Task: estimate the r²SCAN result for the oxygen vacancy complexed with fluorine in the vicinity of the interface of amorphous Al2O3 with bixbyite-type In2O3(001) (at a depth of 2.4 Å from interface 1 in bixbyite In2O3) (remark: one site in one model; shallow levels aren't counted).
Answer: charge state stable throughout the bixbyite In2O3 bandgap 1 e